First-principles data

formula; case; theory; remark; position of the maximum in the electron ionisation cross-section [eV]
gaseous AlCl(OSiH3); name: chloro(siloxo)aluminium; binary-encounter-Bethe (BEB) theory on G0W0 levels//ωB97X-D3(BJ); not checked against measurements; 67
gaseous BH2(OtBu); name: (tert-butoxy)borane; binary-encounter-Bethe (BEB) theory on G0W0 levels//ωB97X-D3(BJ); not checked against measurements; 76
gaseous SnH(CF3); name: hydrido(trifluoromethyl)tin; binary-encounter-Bethe (BEB) theory on G0W0 levels//ωB97X-D3(BJ); not checked against measurements; 88
gaseous Mg(EtCp)(OH); name: (ethylcyclopentadienyl)(hydroxo)magnesium; binary-encounter-Bethe (BEB) theory on Hartree-Fock orbitals with an ωB97M-V threshold; not checked against measurements; 74